Formula  Symmetry  System  Method  Remark  Result
Fe3CoPt4  P4/mmm  (110) surface, 5.7 Å film  HSE06 hybrid DFT  doubtful: the cells may be in different spin or electronic states, so their differences needn't come from the stated change  vacuum work function 4.75 eV
tetragonal Sn3Si5  P-4m2  -  DFT-LDA  -  calculated HOMO-LUMO energy gap ΔE_HL 0.133 eV
trigonal HfSrB2C2  P-3m1  neutral hafnium monovacancy, 24-atom supercell  DFT (PBEsol)  -  mean density of states in a window of roughly ±0.4 eV centred on E_F 0.191 states/eV per atom
monoclinic BiCu2Ba2S5(010)  C2/m  6.0 Å thick film  EV93  -  mean density of states in a window of roughly ±0.2 eV centred on E_F 0.536 states/eV per atom
tetragonal GaAgMg2S4  I-42m  -  SevenNet-l3i5 (machine-learned potential)  -  bulk elastic modulus 56 GPa
hexagonal Al3RuNb2  P63/mmc  -  r²SCAN+SOC  doubtful: it includes the strain energy of another functional's geometry  formation energy per atom -0.54 eV per atom
orthorhombic AlGaScN3  Cmc21  neutral hydrogen in an interstitial position, 24-atom supercell, referenced to the pure elements  r2SCAN meta-GGA  -  energy of formation 1.97 eV
monoclinic Pb6S2SeTe3  C2/m  neutral lead monovacancy (site 2 of 2), 36-atom supercell  r2SCAN meta-GGA  -  avg. 1NN radial relaxation around the defect (+ outward, − inward) 0.100 Å; greatest distance moved by any host atom 0.316 Å
NbWCrMn  F-43m  neutral Mn vacancy, 32-atom cell  DFT (PBEsol)  -  mean density of states in a window of roughly ±0.4 eV centred on E_F 0.590 states/eV per atom
trigonal Cr4Mo3V2(10-10)  P-3m1  10.9 Å thick film  DFT-LDA  -  vacuum work function 4.29 eV
LaPd2Ga  P63/mmc  -  DFT (PBEsol)  -  bulk elastic modulus 97 GPa
orthorhombic HfCuTlSe3  Cmcm  cadmium dopant on a thallium site, with 16.7% cadmium  r2SCAN meta-GGA  -  calculated max. energy gap near E_F 0.434 eV; calculated HOMO-LUMO energy gap ΔE_HL 0.000 eV
monoclinic PbKF2Br  C2/c  rubidium dopant on a potassium site, 1 in every 6 substituted  DFT-LDA  -  substitution energy 0.10 eV
monoclinic GeS2  P21/c  -  HSEsol  -  directionally averaged hole effective mass (harmonic mean) 0.743 m_0
rhombohedral AuBa2O2Br(11-20)  R-3m  8.6 Å thick film  SCAN+rVV10  -  IP 3.80 eV
monoclinic La2Be2O5  C2/c  neutral hydrogen in an interstitial position, 36-atom supercell  DFT (PBEsol)  -  net spin magnetic moment per cell 0.990 μB; maximum local spin moment 0.123 μB
hexagonal CrP  P-6m2  -  LAK  -  mean density of states in a window of roughly ±0.4 eV centred on E_F 0.490 states/eV per atom
cubic ZnLa2Mg  Fm-3m  -  HSE06 hybrid DFT  -  mean density of states in a window of roughly ±0.2 eV centred on E_F 0.819 states/eV per atom; mean carrier speed at the Fermi energy 3.919 10⁵ m/s
monoclinic Ir10NbZr  C2/m  -  BEEF-vdW  -  formation energy per atom -0.41 eV per atom
rhombohedral CuSiAsS(11-20)  R3m  9.4 Å thick film  HISS  -  IP 6.01 eV
Zr4IrGa  P4/mcc  neutral Zr-on-Ir antisite, 24-atom cell  DFT (PBEsol)  -  mean density of states in a window of roughly ±0.4 eV centred on E_F 1.126 states/eV per atom
eta-Sn4Au(010)  Ccce  11.8 Å thick film  HSEsol  -  vacuum work function 4.13 eV
triclinic Pt10SeS7  P1  -  r2SCAN meta-GGA  -  volume per atom 17.1 Å³ per atom
monoclinic Nb2PtS4Se2  C2/m  -  optB86b-vdW  doubtful: it includes the strain energy of another functional's geometry  formation energy per atom -0.92 eV per atom